DFT results

Calculations on a sheet of ZrVSe2Te2 (+0.8% biaxial strain in its plane) with GGA-PBEsol (remark: doubtful) yield a work function of 4.90 eV.
Calculations on In6P2NAs3 (space group P31m) with GGA-PBE yield a volume per atom of 25.8 Å^3/atom.
With GGA-PBE, we obtain for chalcopyrite CdSnSb2 a bulk modulus K of 36 GPa.
Calculations on Ta2W2MoN5 (space group C2) (under 6 GPa) with PET-OMat-S (machine-learned potential) yield a volume per atom of 10.4 Å^3/atom.
Calculations on Ti2VMoSi4 (space group Pmm2) with GGA-PBE yield a formation energy of -0.39 eV/atom.
With PET-OMat-S (machine-learned potential), we obtain for Ru4Pt (space group P-3m1) a formation energy of 0.00 eV/atom.
Calculations on GaAlN2 (space group P4/mmm) (lattice fixed to that of ScAlN2) with PET-OMat-S (machine-learned potential) (remark: without LO-TO splitting) yield a highest-frequency Γ mode without LO–TO splitting of 533 cm^-1.
Calculations on SrHg2 (space group P6/mmm) with PBEsol+D3(BJ) (remark: doubtful) yield an average band velocity magnitude at EF of 4.853 10⁵ m/s.
With RPBE, we obtain for L12 Ni3Ga a DOS within ~0.2 eV of EF of 0.920 states/eV per atom, an average band velocity magnitude at EF of 2.306 10⁵ m/s, a spin polarization near the Fermi level of -52.79 % and a highest spin magnetic moment among all atomic sites of 0.306 μ_B.
With LDA, we obtain for ReMoS2Te2 (space group P3m1) (+1.6% (0001) biaxial strain, out-of-plane dimension fixed) a DOS within ~0.2 eV of EF of 0.486 states/eV per atom.
Calculations on HfMoN (space group Pm) with r²SCAN yield a ⟨dNN⟩ (Mo site, 3-fold coordination) of 2.127 angstrom.
With GGA-PBEsol, we obtain for Ga3Al3As2Sb4 (space group Cm) ((100) plane strained biaxially by -1.6%) a volume per atom of 26.1 Å^3/atom.